Simulation summary

We ran DFT-r2SCAN on Na2 Sn1 Te4 Zn1 (I-4) (remark: doubtful) and found that its electron effective mass m* is 1.05 m₀.
When Nb1 O4 Y1 (I4₁/amd) is calculated with SOGGA (remark: doubtful: it includes the strain energy of another functional's geometry), the ΔEf is -3.1 eV per atom.